compound & system & method & remark & result \\
\hline
wurtzite CoO(0001) with 5.7 bridging OH per nm² (a model of cobalt's native oxide) & reaction O-[C4H12NSi]* + Hf(NMe2)4 → O-Hf(NMe2)3* + [C4H12NSi]NMe2 (Hf(NMe2)4 = tetrakis(dimethylamido)hafnium) at a full inhibitor layer of bis(dimethylamino)dimethylsilane (bound by SiMe2(NMe2)2 + H* → SiC4H12N* + C2H7N; 2.8 per nm²), 1.40 nm² cell, gas at 10 Pa & transition-state theory on r²SCAN+rVV10 & not checked against measurements; from a constrained structure, not a true saddle; other bonds change too; the final products' energy is unknown; with estimated vibrations & common logarithm of the net per-site reaction rate in s⁻¹ at 150 °C, competition from other reactions ignored -53.0; common logarithm of the net per-site reaction rate in s⁻¹ at 250 °C, competition from other reactions ignored -43.9; common logarithm of the net per-site reaction rate in s⁻¹ at 350 °C, competition from other reactions ignored -37.7 \\
W (110), bare & reaction Mo(cht)(CO)3 → C10H7MoO3* + H* (by C-H scission; Mo(cht)(CO)3 = tricarbonyl(cycloheptatriene)molybdenum) at a full inhibitor layer of aniline (bound by aniline → C6H6N* + ½ H2; 2.7 per nm²), less one molecule per cell,, 1.48 nm² cell & r²SCAN+rVV10 & not checked against measurements & apparent activation energy relative to the separated reactants -0.94 eV; activation barrier from the adsorbed state 0.46 eV; E_TS(inhibited) − E_TS(uninhibited), each at its best site 5.17 eV; reaction energy to the adsorbed products, relative to the separated reactants -2.08 eV \\
a-HfO2 with an OH site density of 6.7 sites/nm² & reaction O-H* + HfCl4 → O-HfCl3* + HCl at a full inhibitor layer of phenylphosphonic acid (bound by PhPO3H2 + OH* → PC6H5O3* + H* + H2O; 3.3 per nm²), 1.19 nm² cell, gas at 10 Pa & transition-state theory on optB88-vdW//r²SCAN+rVV10 & not checked against measurements; an unconfirmed saddle; one patch of a glass that a learned potential made; with estimated vibrations & Arrhenius activation energy referenced to the adsorbed state at 250 °C 1.07 eV; log10(k/s⁻¹) from the adsorbed state at 250 °C 2.8; common logarithm of the rate coefficient for the reverse process (per second) at 250 °C 5.5; log10 of the reactive uptake coefficient at 250 °C -4.7 \\
amorphous Si3N4 bearing 4.3 fluorine atoms and 4.3 NH groups per square nanometer & tetrakis(tert-butoxo)hafnium adsorbed, 1.16 nm² cell & HSE06-D3(BJ)//r²SCAN+rVV10 & not checked against measurements; crowded by its periodic images; one patch of a glass that a learned potential made; the slab has a lower form & ΔE_ads for the molecularly adsorbed state (negative = stable) -1.38 eV \\
disordered RuO2 layer on Ru(0001), with 3.8 OH per nm² (a model of ruthenium's native oxide) & reaction O-H* + Ru(EtCp)2 → O-Ru(EtCp)* + EtCpH (Ru(EtCp)2 = bis(ethylcyclopentadienyl)ruthenium) at a full inhibitor layer of butanethiol (bound by BuSH + OH* → C4H9S* + H2O; 3.8 per nm²), less one molecule per cell,, 1.57 nm² cell & rev-vdW-DF2//r²SCAN+rVV10 & not checked against measurements; its electronic state is in doubt; one patch of a glass that a learned potential made; the reference layer relaxed to a lower form & reaction energy to the adsorbed products, relative to the separated reactants 1.66 eV; reaction energy from the separated reactants to the separated products 1.73 eV \\
bare TiN(100) & WOCl4 adsorbed on a full inhibitor layer of butanethiol (bound by BuSH → C4H9S* + ½ H2; 5.6 per nm²), less one molecule per cell,, 1.78 nm² cell, gas at 10 Pa & transition-state theory on rev-vdW-DF2//r²SCAN+rVV10 & not checked against measurements; it binds more strongly between the inhibitors; rates may be too high at low temperature; the adsorbed precursor is ionized, so this holds only at about one per cell; the reference layer relaxed to a lower form; with estimated vibrations & log10 of the equilibrium fractional coverage of the molecular (non-dissociated) precursor state at 400 °C, ignoring its reactions -7.7 \\
Ru (0001), bare & reaction HfCl4 → HfCl3* + Cl* at a full inhibitor layer of p-toluidine (bound by toluidine → C7H8N* + ½ H2; 1.9 per nm²), 1.57 nm² cell & r²SCAN+rVV10 & not checked against measurements; the inhibitors move aside, over an unknown barrier & reaction energy to the adsorbed products, relative to the separated reactants -1.29 eV \\
Co (0001), bare & reaction C4H10O3P* + H2 → BuPO3H2 + H* at a full inhibitor layer of butylphosphonic acid (bound by BuPO3H2 → PC4H10O3* + ½ H2; 5.4 per nm²), 1.47 nm² cell & RPBE//r²SCAN+rVV10 & r2SCAN+rVV10 missed its lab check on layers' densities and losses & apparent activation energy relative to the separated reactants 1.23 eV; largest step barrier relative to a minimum on the path 0.59 eV; reaction energy to the adsorbed products, relative to the separated reactants 0.43 eV; reaction energy from the separated reactants to the separated products -1.90 eV; gaseous product desorption energy -2.33 eV \\
OH-terminated wurtzite ZnO(0001) with a bridging hydroxyl density of 5.6 nm⁻² & reaction [C6H6N]* + Ru(EtCp)2 → EtCp* + [C6H6N]Ru(EtCp) (Ru(EtCp)2 = bis(ethylcyclopentadienyl)ruthenium) at a full inhibitor layer of aniline (bound by aniline + OH* → C6H6N* + H2O; 4.9 per nm²), 1.44 nm² cell, gas at 10 Pa & transition-state theory on HSE06-D3(BJ)//r²SCAN+rVV10 & not checked against measurements; a surface atom is drawn up, over an unknown barrier; from a constrained structure, not a true saddle; the final products' energy is unknown; the polar slab has an unscreened field; with estimated vibrations & common logarithm of the net per-site reaction rate in s⁻¹ at 150 °C, competition from other reactions ignored -65.6; common logarithm of the net per-site reaction rate in s⁻¹ at 250 °C, competition from other reactions ignored -53.2; common logarithm of the net per-site reaction rate in s⁻¹ at 350 °C, competition from other reactions ignored -44.8 \\
methylated amorphous SiO2 with 2.8 Si-CH3/nm² and 1.4 OH/nm² (model of SiOCH) & reaction [C2H3O2]* + CoCp(CO)2 → [C2H3O2]Co(C5H5)(CO)* + CO (CoCp(CO)2 = dicarbonyl(cyclopentadienyl)cobalt) at a full inhibitor layer of acetic acid (bound by AcOH + OH* → C2H3O2* + H2O; 0.7 per nm²), 1.45 nm² cell, gas at 10 Pa & transition-state theory on ωB97M-V//r²SCAN+rVV10 & not checked against measurements; its electronic state is in doubt; one patch of a glass that a learned potential made; the slab may have a lower form; with estimated vibrations & log10(k/s⁻¹) from the adsorbed state at 250 °C -5.1 \\
pristine (110) surface of NiAl & reaction HfCl4 → HfCl3* + Cl* at a full inhibitor layer of butanethiol (bound by BuSH → C4H9S* + ½ H2; 6.5 per nm²), 0.92 nm² cell & r²SCAN+rVV10 & not checked against measurements; an inhibitor lifts off the surface, over an unknown barrier; from a constrained structure, not a true saddle; includes a rearrangement of the surface; its electronic state is in doubt; the inhibitors move aside, over an unknown barrier & apparent activation energy relative to the separated reactants 2.77 eV; activation barrier from the adsorbed state 3.10 eV; E_TS(inhibited) − E_TS(uninhibited), each at its best site 3.94 eV \\
a-MoO3 surface (4.1 OH nm⁻²) representing the native oxide of molybdenum & reaction [C4H9O3P]H* + MoCl5 → [C4H9O3P]MoCl4* + HCl at a full inhibitor layer of butylphosphonic acid (bound by BuPO3H2 + OH* → PC4H10O3* + H2O; 3.4 per nm²), 1.46 nm² cell, gas at 10 Pa & transition-state theory on optB88-vdW//r²SCAN+rVV10 & not checked against measurements; a chelated product may be lower; from a constrained structure, not a true saddle; one patch of a glass that a learned potential made; the products lie above the transition state; the separated products may be too high; with estimated vibrations & common logarithm of the net per-site reaction rate in s⁻¹ at 250 °C, competition from other reactions ignored 1.4; common logarithm of the net per-site reaction rate in s⁻¹ at 400 °C, competition from other reactions ignored 1.4; common logarithm of the net per-site reaction rate in s⁻¹ at 550 °C, competition from other reactions ignored 1.4 \\
Si(100)-(2×1) with two Cl per dimer, one on each dimer atom & reaction SnCl4 → SnCl3* + Cl* (opening one of the surface's Si-Si bonds), 1.18 nm² cell, gas at 10 Pa & transition-state theory on rev-vdW-DF2//r²SCAN+rVV10 & this method missed its lab check on sticking probabilities; an approximate top, which may be no true saddle; its electronic state is in doubt; with estimated vibrations & Arrhenius activation energy referenced to the adsorbed state at 250 °C 1.77 eV; log10(k/s⁻¹) from the adsorbed state at 250 °C -4.3; common logarithm of the rate coefficient for the reverse process (per second) at 250 °C 9.4; log10 of the forward turnover frequency in s⁻¹ at 250 °C, neglecting the reverse reaction -14.4 \\
bare cubic TaN(100), distorted & MoO2Cl2 adsorbed on a full inhibitor layer of bis(dimethylamino)dimethylsilane (bound by SiMe2(NMe2)2 → SiC4H12N* + C2H6N*; 1.3 per nm²), 1.54 nm² cell & transition-state theory on optB88-vdW//r²SCAN+rVV10 & not checked against measurements; its electronic state is in doubt; the ideal slab's distortion is peculiar to this cell; with estimated vibrations & E_a(molecular desorption, 400 °C) in the Arrhenius rate law 4.73 eV; log10 of the first-order rate constant for molecular desorption in s⁻¹ at 250 °C -25.9; log10 of the first-order rate constant for molecular desorption in s⁻¹ at 400 °C -15.7; log10 of the first-order rate constant for molecular desorption in s⁻¹ at 550 °C -9.2 \\
bare Cu(110) & reaction MoCl5 → MoCl4* + Cl* at a full inhibitor layer of butanethiol (bound by BuSH → C4H9S* + ½ H2; 5.6 per nm²), less one molecule per cell,, 1.08 nm² cell, gas at 10 Pa & transition-state theory on rev-vdW-DF2//r²SCAN+rVV10 & not checked against measurements; from a constrained structure, not a true saddle; the adsorbed precursor is ionized, so this holds only at about one per cell; the inhibitors move aside, over an unknown barrier; the top may be a constrained point on the way into the layer; with estimated vibrations & Arrhenius activation energy referenced to the adsorbed state at 400 °C 0.40 eV; log10(k/s⁻¹) from the adsorbed state at 400 °C 9.2 \\
bare Ru(0001) versus α-cristobalite SiO2(101) with 4.9 Cl per nm² & initial uptake of bis(cyclopentadienyl)ruthenium with no inhibitor, precursor at 10 Pa & transition-state theory on r²SCAN+rVV10 (no better than guessing on published processes) & this method missed its lab check on sticking probabilities; first steps on ideal surfaces, not a film's selectivity; the limits are for a further step that takes 1 s or no time; this approach missed its lab check on selectivity; uptake on Ru(0001) may be too high & lower limit of log10 of the uptake rate on Ru(0001) over that on chlorinated cristobalite (150 °C) 69.9; lower limit of log10 of the uptake rate on Ru(0001) over that on chlorinated cristobalite (250 °C) 57.4; lower limit of log10 of the uptake rate on Ru(0001) over that on chlorinated cristobalite (350 °C) 49.0; upper limit of log10 of the uptake rate on Ru(0001) over that on chlorinated cristobalite (150 °C) 75.3; upper limit of log10 of the uptake rate on Ru(0001) over that on chlorinated cristobalite (250 °C) 64.1; upper limit of log10 of the uptake rate on Ru(0001) over that on chlorinated cristobalite (350 °C) 56.4 \\